Crystal & Case & Method & Remark & ΔE$_{rxn}$ (species adsorbed separately) [eV] \\
\hline
reaction Cu(hfac)(vtms)* + H* → Cu(vtms)* + Hhfac* on Al/Cu-terminated η2-CuAl(001) (axes b < c < a) & Hhfac: hexafluoroacetylacetone (enol), hfac: hexafluoroacetylacetonate, vtms: vinyltrimethylsilane, SiC5H12 & r2SCAN+rVV10//rev-vdW-DF2 & this method puts whole depositions too far uphill & -0.13 \\